First-principles data

1. monoclinic HfO2 (space group P21/c), F on O's site next to interstitial H, on the O site with 3 Hf neighbours at a mean 2.08 Å, net spin 0 μB at charge 0 and 1 μB at charge -1: DD-r2SCAN (remark: one charge is never the lowest (negative U); such values missed their lab check) relaxation energy (charge 0, from the geometry of charge -1) 1.12 eV, Huang Rhys factor (charge 0, from the geometry of charge -1) 29, effective phonon energy (charge 0, along the 0/-1 configuration coordinate) 33 meV, effective phonon energy (charge -1, along the 0/-1 configuration coordinate) 30 meV